Calculated properties

Formula & Symmetry & System & Method & Remark & Result \\
\hline
3R-molybdenum disulfide & - & zinc on the molybdenum site (ZnMo) & HSE & - & ε(-1/0) − E$_v$ 0.17 eV; E$_c$ − ε(-1/0) 1.16 eV; ε(-2/-1) − E$_v$ 0.85 eV; E$_c$ − ε(-2/-1) 0.48 eV \\
monoclinic hafnium oxide & P2$_1$/c & osmium on the hafnium site (OsHf), most favourable atomic arrangement for each defect charge & HSE & not checked against measurements & ε(-1/0) − E$_v$ 3.54 eV; pressure dependence of the (0/-1) level above E$_V$, d(E$_T$ − E$_V$)/dP 12 meV/GPa; d[E$_C$ − ε(0/-1)]/dP -12 meV/GPa \\
orthorhombic tantalum(V) nitride & - & boron on the nitrogen site (BN), 4c Wyckoff site, 4 Ta neighbors, mean distance 2.14 Å & HSE & a charge may not be stable & ε(-2/0) − E$_v$ 2.24 eV; E$_c$ − ε(-2/0) 0.03 eV \\
Cl on Te's site in free-standing monolayer 2H-WTe2 & - & - & HSE & depends on the cell's size; such values missed their lab check & ε(0/+1) − E$_v$ 1.00 eV; E$_c$ − ε(0/+1) 0.53 eV; vacuum-aligned ε(+1/0) -4.00 eV; ε(-1/0) − E$_v$ 1.32 eV; E$_c$ − ε(-1/0) 0.20 eV; vacuum-aligned ε(0/-1) -3.67 eV \\
zinc-blende indium phosphide & F$\bar{4}$3m & tin on the indium site (SnIn) & r2SCAN+rVV10 with HSE06 band edges + a hydrogenic model with r2SCAN's band mass & this method missed its lab check & ε(0/+1) − E$_v$ 1.41 eV; E$_c$ − ε(0/+1) 0.01 eV \\
h-boron nitride & P6$_3$/mmc & calcium on the boron site (CaB) & r2SCAN+rVV10 with HSE06 band edges & the host's gap may be too narrow; this method missed its lab check & ε(0/+1) − E$_v$ 1.47 eV; E$_c$ − ε(0/+1) 4.05 eV; ε(-1/0) − E$_v$ 2.48 eV; E$_c$ − ε(-1/0) 3.03 eV \\
AlSb & F-43m & H on Sb's site & r2SCAN+rVV10 with HSE06 band edges & spin-orbit coupling matters here, and is left out; a charge may not be stable & ε(-1/0) − E$_v$ 0.96 eV; E$_c$ − ε(-1/0) 0.80 eV; ε(-2/-1) − E$_v$ 1.03 eV; E$_c$ − ε(-2/-1) 0.73 eV \\
intralayer W interstitial in freestanding monolayer 2H-WSe$_2$ under 2% biaxial tensile strain & - & - & HSE & the same atoms are lower as another defect; a charge is only barely stable; such values missed their lab check & ε(-1/0) − E$_v$ 1.72 eV; E$_c$ − ε(-1/0) 0.07 eV; vacuum-aligned ε(0/-1) -3.84 eV \\